First-principles data

Within optB88-vdW//rev-vdW-DF2, the reaction Ru(acac)2* + O* → Ru(acac)* + CH3C(O)2CHC(CH3)O* on Ru(0001) (acac: acetylacetonate) (remark: the same calculation in rev-vdW-DF2 missed its lab check; only an estimate, as no saddle converged) is found to have an activation energy relative to the separately adsorbed reactants of 2.76 eV. the reaction CH3OH* + Cl* → CH3O* + HCl* on Rh(111) precovered with 6.0 Cl per nm² (1.01 nm² cell) was studied in rev-vdW-DF2 (remark: this method missed its lab check on clean surfaces' barriers), where its activation energy relative to the separately adsorbed reactants equals 1.63 eV and its reverse barrier height, Eb,rev, from products at infinite separation on the surface equals 0.52 eV. the reaction MoO2(C2H5)F* + H* → MoO2F* + C2H6* on Mo(110) was studied in optB88-vdW//rev-vdW-DF2 (remark: the same calculation in rev-vdW-DF2 missed its lab check; the saddle is only one stage's, and another may be higher; DFT didn't follow the whole path), where its activation energy relative to the separately adsorbed reactants equals 0.70 eV.